r2SCAN molecular dynamics predicts that one impact of a neutral 6.8 eV Xe atom on pristine Pt(111) (incident at 30° from the normal, on a line that passes 0.53 Å from Pt at the top and 0.58 Å from Pt 2.3 Å below the top, slab at 0 K, depths below the host's highest atom, negative above it) (remark: one trajectory, not a mean) has a kinetic energy of the slab (at 1.3 fs) of 0.00 eV, a kinetic energy of the slab (at 24 fs) of 0.00 eV, a kinetic energy of the slab (at 44.4 fs) of 0.00 eV, a kinetic energy of the slab (at 65 fs) of 0.00 eV, a kinetic energy of the slab (at 86.6 fs) of 0.07 eV and a kinetic energy of the slab (at 107.6 fs) of 1.48 eV.

r2SCAN predicts that Ar trapped at a vacancy of Al in RuAl (Pm-3m) (7 Al and 7 Ru around Ar, with one Ru hop giving V_Ru + Ru_Al) (remark: not checked against measurements; the small cell strains the interstitial, raising its energy; the lone vacancy reconstructs, with one Ru atom moved from its own site to a site of Al) has a binding energy of interstitial Ar to the vacancy (positive if they attract, without zero-point energy) of 5.81 eV and a binding energy of interstitial Ar to the vacancy (positive if they attract, with zero-point energy) of 5.83 eV.